With binary-encounter-Bethe (BEB) theory on G0W0 levels//ωB97X-D3(BJ), we obtain for gaseous ZrOBr (name: bromooxozirconium) (remark: not checked against measurements) a total electron-impact ionization cross section at 8 eV of 0.145 Å², a total electron-impact ionization cross section at 10 eV of 0.500 Å², a total electron-impact ionization cross section at 12 eV of 1.33 Å², a total electron-impact ionization cross section at 15 eV of 3.42 Å², a total electron-impact ionization cross section at 20 eV of 6.08 Å² and a total electron-impact ionization cross section at 30 eV of 9.09 Å².